First-principles data

| Formula | Space group | Case | Functional | Remark | Highest optical phonon frequency at Γ [cm^-1] |
|---|---|---|---|---|---|
| KLiSnS2 | C2/m | at 4 GPa | HSE06 hybrid DFT | without LO-TO splitting | 501 |
| rhombohedral ordered K0.8Li0.2I | R-3m | - | r2SCAN meta-GGA | without LO-TO splitting | 217 |